Crystal & Symmetry & System & Method & Remark & Result & experimental value \\
\hline
BAs & No. 136 & - & PBEsol & - & hole effective mass mh* harmonically averaged over directions 0.309 m₀ & - \\
CuPN2 & I-42d & - & PET-OMat-S (machine-learned potential) & - & average volume per atom 9.8 A^3/atom & - \\
PS3F & Pc & - & PET-MAD-S 1.6+D3(BJ) (machine-learned potential) & - & bulk modulus K 11 GPa & - \\
face-centered cubic Ni & - & +0.75% uniaxial strain along [111] & TPSS & - & magnetic moment per atom 0.65 μB/atom & unstrained Ni (Fm-3m): saturation moment per atom 0.6 μB (bulk value) \\
NbRu₂Mg & No. 225 & - & LDA & - & average volume per atom 14.5 A^3/atom & - \\
Hf2ZrSiO8 & P-42m & - & PBEsol & - & theoretical band gap Eg 3.88 eV & - \\
Fe₅PtPdNi & No. 71 & - & r2SCAN & doubtful: it includes the strain energy of another functional's geometry & relative energy vs. Amm2 ordering 0.570 meV/atom & - \\
CO₂ & No. 136 & at 1 GPa & TASK & - & theoretical band gap Eg 9.14 eV & - \\
MnAu₃In & No. 11 & - & r2SCAN & - & near-Fermi-level density of states (DOS, window half-width ≈ 0.2 eV) 0.289 states/eV per atom; spin polarization P close to the Fermi level -14.10 %; largest local magnetic moment (spin contribution) 4.344 μ_B & - \\
TeS2 & R-3m & - & LDA & - & theoretical minimum direct band gap 0.374 eV & - \\
CsAlS₂ & No. 15 & on the lattice of CsAlSe2 & HSE06 & - & theoretical band gap Eg 4.12 eV & - \\
La₃LuBiSb₃ & No. 38 & +0.75% biaxial strain in the (001) plane & PBEsol & - & average volume per atom 32.6 A^3/atom & - \\